[HSE] cubic indium oxide, Se_O, neutral: minimum selenium–indium separation r_min = 2.41 Å, spring constant for stretching between selenium and the closest indium atom = 12.2 eV/Å², distance between Se and its 2nd closest neighboring In atom = 2.48 Å, bond-stretching force constant between selenium and its 2nd closest indium atom = 9.2 eV/Å², interatomic distance r(Se–In) to the 3rd closest In atom = 2.50 Å, spring constant for stretching between selenium and the 3rd closest indium atom = 8.7 eV/Å²